ordered In0.5Al0.5As0.5Sb0.5 in Pm / revPBE+D3(BJ) / average volume per atom 28.1 A^3/atom
NaCuFeO2 in Pnma / PBE+U / enthalpy of formation -1.32 eV per atom
ZrMoO5 in Pm, biaxial ε∥ = +1%, (010) plane / revPBE / average volume per atom 14.5 A^3/atom
Ru3NiSi8 in R-3m, at the lattice parameters of Co3NiSi8 / LAK / density of electronic states g(E) within roughly 0.4 eV on either side of the Fermi level 0.370 states/eV per atom
Ta2NbC3 in P-62c / vdW-DF (remark: doubtful: it includes the strain energy of another functional's geometry) / enthalpy of formation -0.18 eV per atom
Ge2CrWTe6, two-dimensional (2D) nanosheet / r2SCAN (remark: doubtful) / ionization energy 5.05 eV
ordered Ta0.5Nb0.5Co2 in R-3m, moments aligned ferromagnetically / r2SCAN / density of electronic states g(E) within roughly 0.4 eV on either side of the Fermi level 0.985 states/eV per atom / spin polarization ratio near the Fermi energy 1.49 % / highest spin magnetic moment among all atomic sites 1.430 μB
tin monocarbide in P6_3mc, [1-100] axis strained uniaxially by -2.4% / PBE / strain energy 6.754 meV per atom / uniaxial stress σ (positive in tension) -5.406 GPa
LaYAlScO6 in R3 / PBE / lowest zone-center optical phonon frequency (negative if imaginary) 119.1 cm-1
ordered Hg0.5Zn0.5S in R3m / PBE+D3(BJ) / modulus of rigidity (Hill average) 20.73 GPa / polycrystalline Young's modulus (Hill) 56.15 GPa / elastic constant C11 92.00 GPa / elastic constant C12 46.20 GPa / elastic constant C13 46.75 GPa
SrLaInO4 in I4mm / PBEsol / electron band mass 0.70 mₑ
NaYF4 in R-3m / SevenNet-0 (machine-learned potential) / lowest zone-center optical phonon frequency (negative if imaginary) 89.94 cm-1
Au10NiPb3O12 in C2 / PBE+U / highest spin magnetic moment among all atomic sites 1.780 μB
ZrSi4C3Ge2 in P3m1 / MACE-MPA-0 (machine-learned potential) / average volume per atom 14.5 A^3/atom
Cd2PI, two-dimensional (2D) nanosheet / PBE / ⟨dNN⟩ 2.636 angstrom / thickness between the outermost atoms 4.215 angstrom / a 4.420 angstrom / mean P-site bond distance (CN = 4) 2.536 angstrom
AlBNP in Cm / PBEsol / density of electronic states g(E) within roughly 0.2 eV on either side of the Fermi level 0.131 states/eV per atom
ordered PtGe0.125Si0.875 in Pm, biaxial ε∥ = -1.5%, (100) plane / PBEsol / d_max from Pt to its first coordination shell 2.977 angstrom / ε⊥ (normal to the (100) plane) 1.624 %
Pt2IrNiSi4 in Pm / MACE-MPA-0 (machine-learned potential) / lowest zone-center optical phonon frequency (negative if imaginary) 60.03 cm-1
CdGa2SnO6 in P-3m1, biaxial ε∥ = +2%, (0001) plane / PBE+D3(BJ) / strain energy 3.737 meV per atom / mean biaxial stress (tension positive) 1.660 GPa
Hf3Zr4C2N5 in I4mm, biaxial ε∥ = -0.8%, (001) plane / PBEsol / average volume per atom 11.7 A^3/atom
ordered MoS0.25Se1.75 in Pm / rVV10 (remark: doubtful) / electron band mass 0.63 mₑ
CdAlInTe4 in I-4 / PBEsol (remark: doubtful) / electron band mass 0.13 mₑ
ordered W0.5Mo0.5O3, two-dimensional (2D) nanosheet, uniaxially strained by +1% along a shortest lattice vector / revTPSS / electron band mass 0.51 mₑ
ordered ScIn0.5Al0.5O3 in R3 / LDA (remark: doubtful) / harmonic average of the effective mass of holes over crystal directions 1.837 mₑ
WSi3C4 in P3m1 / PBE / density of electronic states g(E) within roughly 0.2 eV on either side of the Fermi level 0.228 states/eV per atom
Cd3MnAs2I2 in P3m1, spins ferromagnetic / PBEsol / total magnetic moment per atom 0.62 μ_B/atom
In2GaFeTe6 in P-6m2 / MACE-MPA-0 (machine-learned potential) / enthalpy of formation -0.11 eV per atom
Ba3HfZr2O9 in Cmmm / PBEsol / d_max from Hf to its first coordination shell 2.088 angstrom
InS, sheet, on the lattice of InSe / PBE (remark: without LO-TO splitting) / maximum zone-center phonon frequency (no LO-TO splitting) 253 cm-1
BiSbSe3 in Cc / PBEsol (remark: doubtful: the gap is so narrow that the bands may be inverted) / electron band mass 0.51 mₑ
ordered Hf0.5Ti0.5O2 in P2_12_12, biaxial ε∥ = -1%, (001) plane / PBE / harmonic average of the effective mass of holes over crystal directions 1.269 mₑ / strain energy 2.477 meV per atom / mean biaxial stress (tension positive) -3.300 GPa
Sr8V3Rh2 in P-4m2 / PBE / total magnetic moment per atom 0.00 μ_B/atom